DFT results

r2SCAN run on Ti6Nb2VZn3 in Cmmm, +2.4% biaxial strain in the (001) plane finished: unit-cell parameter a = 4.652 Å, unit cell dimension b = 13.99 Å, c-axis lattice parameter = 6.017 Å, ρ_calc = 6.106 g cm⁻³, average nearest-neighbor distance = 2.738 Å, distance from vanadium to the closest atom in its first coordination shell = 2.712 Å
r2SCAN run on Ge2Sn4SiC in Amm2, -0.8% uniaxial strain along [100] finished: unit-cell parameter a = 4.092 Å, unit cell dimension b = 8.260 Å, c-axis lattice parameter = 11.84 Å, ρ_calc = 5.479 g cm⁻³, average nearest-neighbor distance = 2.334 Å, distance from germanium to the closest atom in its first coordination shell = 2.073 Å
HSE06 run on BaCuZn2 in R3m finished: heat of formation = -0.17 eV per atom
PET-OMat-S (machine-learned potential) run on LuNbSi in P4/nmm, on the lattice of YNbSi (remark: without LO-TO splitting) finished: ω_max(Γ) = 286 cm⁻¹
PBEsol run on CuCd2GaTe4 in I-4 finished: elastic Debye temperature θ_D = 191.7 K
PBEsol run on Zr4RhIn in P4/mmm finished: heat of formation = -0.40 eV per atom
r2SCAN+D3(BJ) run on alpha-KrF2 finished: average volume per atom = 18.3 Å³ per atom
r2SCAN run on SrMgO2 in P3121 finished: static dielectric constant κ = 11.2
r2SCAN run on ZrAuAl in P6_3/mmc, +3% uniaxial strain along [11-20] finished: lowest Γ-point phonon frequency excluding acoustic modes (imaginary reported as negative) = -68.53 cm⁻¹
r2SCAN run on Cs2Na2Mg4AsP3 in I4mm finished: static dielectric constant κ = 11.5
r2SCAN run on YZr2Pt2Rh in I4mm (remark: doubtful: the cell and its end members may not have kept one structure) finished: mixing energy relative to YZr2Rh3 and YZr2Pt3 in the P4/mmm structure = -3.079 meV/atom
PBEsol run on La3Tl2Ga in P-3m1 finished: bulk modulus B_0 = 55 GPa